| compound | functional | remark | formation energy referenced to gas-phase CH4, HI and H2 [eV] |
|---|---|---|---|
| CH2CH2I adsorbed on Ni(111) | optB88-vdW//rev-vdW-DF2 | the same calculation in rev-vdW-DF2 missed its lab check; some starts fell apart, so it may be short-lived | 1.41 |